Calculated properties

We ran r²SCAN on NASICON-type Na4Zr2Si3O12 and found that its incompressibility is 102 GPa.

When CsGaTe2 (I4/mcm) is calculated with r²SCAN, the incompressibility is 18 GPa.